We ran DFT-r2SCAN on the (010) surface of TlTa3O8F2 (Cmmm) and found that its ionization potential is 6.67 eV.
When the (010) surface plane of CaWO4 (#63) is calculated with DFT-r2SCAN, the ionization potential is 7.79 eV.
We ran r2SCAN+rVV10 on the (110) surface plane of BaNbVO6 (#26) and found that its ionization potential is 6.93 eV.
We ran DFT-r2SCAN on the (110) surface plane of RbIrTaO6 (#91) and found that its ionization potential is 5.38 eV.